DFT results

Q: What does rev-vdW-DF2//r2SCAN+rVV10 give for AsH₃/hydroxylated bixbyite In₂O₃(111), bridging OH density 3.4 nm⁻² (coverage 0.56 per nm², reacted: split into AsH2 (on O) and H (on O), 1 As-H bond opened) (remark: not checked against measurements; electrons probably enter the slab's conduction band, so it's sensitive to the cell and method; other products may be lower)?
A: The reactive adsorption energy from the gas (negative if exothermic) is -0.84 eV.

Q: What does rev-vdW-DF2//r2SCAN+rVV10 give for aniline adsorbed on zinc-blende ZnS(110), with one H2S for each top Zn, a third of them split into SH and H (coverage 0.82 per nm², reacted: its N on 1 Zn, H2S came loose from the slab, and in the surface 1 S-Zn bond opened) (remark: not checked against measurements; other products may be lower)?
A: The reactive adsorption energy from the gas (negative if exothermic) is -0.73 eV.

Task: estimate the HSE06-D3//r2SCAN+rVV10 result for SiMe3Cl adsorbed on hydroxylated monoclinic ZrO2(001), with 7.5 bridging OH per nm² (coverage 0.93 per nm², reacted: split into SiC3H9 (on O) and Cl (on Zr), 1 Si-Cl bond opened) (remark: not checked against measurements; other products may be lower).
Answer: reactive adsorption energy from the gas (negative if exothermic) -1.46 eV

Q: What does rev-vdW-DF2//r2SCAN+rVV10 give for B₂H₆ on rutile TiO₂(110) with a fluorinated surface of 5.2 terminal and 5.2 bridging F per nm² (coverage 0.87 per nm², reacted: split into B2H5F (with F from the surface, unbound) and HF (with F from the surface, unbound), 1 B-H bond opened) (remark: not checked against measurements; electrons probably enter the slab's conduction band, so it's sensitive to the cell and method; depends on the slab's thickness; the surface is metastable, as it has a lower form; other products may be lower)?
A: The reactive adsorption energy from the gas (negative if exothermic) is -1.13 eV.

Task: estimate the rev-vdW-DF2//r2SCAN+rVV10 result for InMe3 adsorbed on bare 4H-SiC(11-20) (coverage 0.93 per nm², reacted: split into InCH3 (on C and Si), CH3 (on Si) and CH3 (on C), 2 In-C bonds opened) (remark: the same calculation in r2SCAN+rVV10 missed its lab check; other products may be lower).
Answer: reactive adsorption energy from the gas (negative if exothermic) -5.07 eV

Task: estimate the rev-vdW-DF2 result for CO2 adsorbed on bare θ-TaN(0001), ending in Ta (coverage 1.12 per nm², reacted: split into O (on Ta) and CO (on Ta), 1 C-O bond opened) (remark: the same calculation in r2SCAN+rVV10 missed its lab check; the surface is metastable, as it has a lower form; other products may be lower).
Answer: reactive adsorption energy from the gas (negative if exothermic) -5.20 eV

Task: estimate the r2SCAN+rVV10 result for MeOH adsorbed on bare tetragonal SrTiO3(001), SrO-ended (coverage 0.83 per nm², reacted: split into CH3O (on Sr) and H (on O), 1 O-H bond opened) (remark: not checked against measurements; the real surface's reconstruction is left out).
Answer: reactive adsorption energy from the gas (negative if exothermic) -1.54 eV

Q: What does r2SCAN+rVV10 give for Ta(NtBu)(NEt2)3 adsorbed on Ge(100)-(2×1), with one OH and one H on each dimer, and every OH on the same side of the row (coverage 0.39 per nm², reacted: TaC16H40N4 (with H from the surface, on O)) (remark: not checked against measurements; other products may be lower)?
A: The reactive adsorption energy from the gas (negative if exothermic) is -1.88 eV.

Q: What does vdW-DF2 give for adsorbed BCl₃ on bare Ni(100) (coverage 1.04 per nm², reacted: split into BCl (on Ni) and 2 × Cl (on Ni), 2 B-Cl bonds opened) (remark: the same calculation in r2SCAN+rVV10 missed its lab check; other products may be lower)?
A: The reactive adsorption energy from the gas (negative if exothermic) is -2.39 eV.

Q: What does vdW-DF2 give for SiMe3Cl adsorbed on TiN(111), with a full layer of F in the places of the next N (coverage 1.08 per nm², reacted: split into SiC3H9F (with F from the surface, unbound) and Cl (on Ti), 1 Si-Cl bond opened) (remark: not checked against measurements; an idealized termination; other products may be lower)?
A: The reactive adsorption energy from the gas (negative if exothermic) is -0.81 eV.

Q: What does r2SCAN+rVV10 give for CF₂ on α-SiO₂(0001) (quartz) with 9.7 F/nm² (coverage 0.70 per nm², reacted: CF3 (with F from the surface, on Si)) (remark: not checked against measurements; other products may be lower)?
A: The reactive adsorption energy from the gas (negative if exothermic) is -0.84 eV.

Q: What does rev-vdW-DF2//r2SCAN+rVV10 give for adsorbed SiH₂Cl₂ on bare amorphous Al₂O₃ (coverage 0.90 per nm², reacted: split into SiH2Cl (on O) and Cl (on Al), 1 Si-Cl bond opened) (remark: not checked against measurements; one small patch, and a learned potential made the glass; other products may be lower)?
A: The reactive adsorption energy from the gas (negative if exothermic) is -2.30 eV.

Task: estimate the HSE06-D3//r2SCAN+rVV10 result for AlEt3 adsorbed on bare GaN(10-10) (coverage 1.01 per nm², reacted: split into AlC2H5 (on Ga and N) and 2 × C2H5 (on Ga), 2 Al-C bonds opened) (remark: not checked against measurements; counts from the monomer, though the vapour can be largely dimers; other products may be lower).
Answer: reactive adsorption energy from the gas (negative if exothermic) -4.04 eV

Q: What does RPBE-D3//r2SCAN+rVV10 give for hexafluoroacetylacetone (enol) adsorbed on hydroxylated monoclinic HfO2(-111), with 2.3 terminal OH, 2.3 bridging OH and 2.3 H2O per nm² (coverage 0.76 per nm², reacted: split into C5HO2F6 (on Hf) and H (on O), 1 O-H bond opened) (remark: not checked against measurements; other products may be lower)?
A: The reactive adsorption energy from the gas (negative if exothermic) is -1.15 eV.

Q: What does r2SCAN+rVV10 give for SiH₂Cl₂ on unterminated Si(111)-(2×2) adatom/rest-atom surface (coverage 0.65 per nm², reacted: split into SiH2Cl (on Si) and Cl (on Si), 1 Si-Cl bond opened) (remark: this method missed its lab check; other products may be lower)?
A: The reactive adsorption energy from the gas (negative if exothermic) is -2.10 eV.

Q: What does HSE06-D3//r2SCAN+rVV10 give for the silicon precursor trisilylamine on pristine AlN(101̄0) (coverage 1.08 per nm², reacted: split into Si3NH7 (on N) and 2 × H (on Al), 2 Si-H bonds opened) (remark: not checked against measurements; other products may be lower)?
A: The reactive adsorption energy from the gas (negative if exothermic) is -5.76 eV.